First-principles data

At the transition-state theory on r2SCAN+rVV10 level, the reaction [C2H3O2]* + MoCl5 → Cl* + [C2H3O2]MoCl4* at a full inhibitor layer of acetic acid (bound by AcOH + OH* → C2H3O2* + H2O; 5.7 per nm²), less one molecule per cell, on wurtzite CoO(0001) with 5.7 bridging OH per nm² (a model of native cobalt oxide) (1.40 nm² cell, gas at 10 Pa) (remark: not checked against measurements; from a constrained structure, not a true saddle; its electronic state is in doubt; with estimated vibrations) shows a log10(A / s⁻¹) for the reaction from the adsorbed state at 400 °C of 13.2 and a log10 k_fwd (k_fwd in s⁻¹, adsorbed reactant) at 400 °C of 9.6.